Q: What does PET-MAD-S 1.6+D3(BJ) (machine-learned potential) give for Rb2PdBr2ClI [Amm2]?
A: The formation energy from the elements is -1.5 eV atom⁻¹.

Q: What does r²SCAN give for ordered PbS0.25Se0.75 [C2/m]?
A: The cell volume per atom is 29 Å^3/atom.

Q: What does HSE06 give for substitutional Ga on the Al site (Ga_Al) (13-fold site) in Ti6Pt7Al16 [Fm-3m] (substituted fraction x = 1/16)?
A: The density of electronic states g(E) within roughly 0.4 eV on either side of the Fermi level is 0.227 states/eV per atom.

Q: What does rev-vdW-DF2 give for a neutral Te-on-I antisite (Te_I) in InTeI [C2/m] (supercell of 36 atoms) (remark: doubtful)?
A: The calculated largest energy gap near the Fermi level is 0.611 eV.